Calculated properties

Formula	Case	Functional	Remark	Result
crystalline silicon (Fd-3m) with 7.7×10²⁰ cm⁻³ of sulfur impurities occupying 1.56% of the lattice sites	ordered neutral dopants, r2SCAN lattice parameters of the pristine host, site symmetry -43m	r2SCAN meta-GGA	not checked against measurements	mean nearest-neighbor distance of S 2.455 Å; displacement of S from the lattice site 0.00 Å; mean nearest-neighbor distance of the replaced atom in the undoped host 2.357 Å
crystalline InGaZnO$_{4}$ (R3m) containing 7.7×10²⁰ cm⁻³ of substitutional S on 1.56% of the O positions	crystal with Ga and Zn in separate layers, periodic array of neutral dopants, site beside 1 Ga and 3 Zn, at the undoped r2SCAN lattice, site symmetry 3m	r2SCAN meta-GGA	not checked against measurements; another form is close in energy, and other methods may prefer it	mean nearest-neighbor distance of S 2.252 Å; shortest nearest-neighbor distance of S 2.238 Å; longest nearest-neighbor distance of S 2.293 Å; displacement of S from the lattice site 0.20 Å; mean nearest-neighbor distance of the replaced atom in the undoped host 1.988 Å; mean linear lattice strain if the cell were freed 0.296 %